DFT results

When ZnCuZr4 [I422, #97] is calculated with r2SCAN, the ρλ along the worst axis is 18.8 ×10⁻¹⁶ Ω m².

When Ti4VFe [C2/m] is calculated with r2SCAN, the ρλ along the worst axis is 25.5 ×10⁻¹⁶ Ω m².

We ran r2SCAN on Pt4PdRh3 [I4/mmm, #139] and found that its ρλ along the worst axis is 7.35 ×10⁻¹⁶ Ω m² and its current spin polarization is -4 %.

When GaNbMn2 [P4/mmm, #123] is calculated with r2SCAN, the ρλ along the worst axis is 56.4 ×10⁻¹⁶ Ω m².